Computed values

TM predicts that corundum-type V₂O₃ (space group #167) has a net magnetization of 0.8 μB/atom.

HSE06 gives LuVNO (space group P4/mmm) (+4.5% biaxial strain in the (001) plane, other dimensions held) a net magnetization of 0.0 μB/atom.

LDA gives CoPd3 (space group R-3m) (at 10 GPa) a net magnetization of 0.7 μB/atom. When CoPd3 (phase not stated) at ambient pressure is measured, the saturation moment per atom is 0.84 μB.

r2SCAN gives tetragonal perovskite MnKF₃ (space group #140) (uniaxially strained by -3% along [001]) (remark: not the ground state) a net magnetization of 1.0 μB/atom.

HSE06 predicts that VIn3O6 (space group R3) (spins ferromagnetic) has a net magnetization of 0.2 μB/atom.

rVV10 gives FeIr6Cu (space group P4/mmm) (-3.6% uniaxial strain along [110]) a net magnetization of 0.4 μB/atom.

r2SCAN predicts that V2Co3Ni (space group C2) (remark: doubtful) has a net magnetization of 0.5 μB/atom.

HSE06 predicts that WIrCoCu (space group F-43m) (at 6 GPa) has a net magnetization of 0.3 μB/atom.

LDA predicts that Ni₂FeB (space group #62) has a net magnetization of 0.7 μB/atom.

HSE06 predicts that Mn₃B₇O₁₃Br (space group #219) (uud spin arrangement) has a net magnetization of 0.2 μB/atom.

r2SCAN predicts that Al₂Co₃Mn (space group #164) (uniaxially strained by -1.5% along [0001]) has a net magnetization of 0.7 μB/atom.

HSE06 predicts that NpS (space group #225) (+0.8% biaxial strain parallel to (001)) (remark: doubtful: the cells may be in different spin or electronic states, so their differences needn't come from the stated change) has a net magnetization of 2.2 μB/atom.